Compound & Space group & Case & Functional & Remark & Result \\
\hline
NiBiF5 & C2/c & - & BEEF-vdW & not the ground state & largest single-site spin moment (m$_{max}$) 1.705 μB \\
BiAsSe & #12 & - & DFT-LDA & - & calculated electronic band gap 0.00 eV \\
barium tin oxide (BaSnO$_{3}$) & #148 & - & DFT (r2SCAN) & - & E$_{f}$ -2.35 eV/atom \\
barium bismuth oxide (BaBi$_{2}$O$_{6}$) & #162 & - & DFT-LDA & - & electron effective mass m* 0.42 m_0 \\
niobium molybdenum vanadium sulfide (Nb$_{2}$MoVS$_{8}$) & #25 & $\mathrm{Vac_{S}}^{×}$ (next to 1 Mo and 2 Nb), 24-atom simulation cell, with respect to the elemental phases & OFR2 & doubtful: it includes the strain energy of another functional's geometry & formation energy 2.96 eV \\
strontium zinc oxide (SrZnO$_{2}$) & #166 & (11$\bar{2}$0)-oriented surface, 7.6 Å thick film & hybrid DFT (HSE06) & - & surface energy 0.51 J/m^2 \\
titanium molybdenum nitride (Ti$_{3}$MoN$_{2}$) & #12 & - & hybrid DFT (HSE06) & doubtful: it includes the strain energy of another functional's geometry & E$_{f}$ -1.11 eV/atom \\
tantalum tungsten carbide (Ta$_{6}$WC$_{7}$) & #2 & $\mathrm{V_{C}}^{×}$ (site 2 of 4), 42-atom supercell & DFT (r2SCAN) & - & avg. 1NN radial relaxation around the defect (+ outward, − inward) 0.048 Å; greatest distance moved by any host atom 0.176 Å \\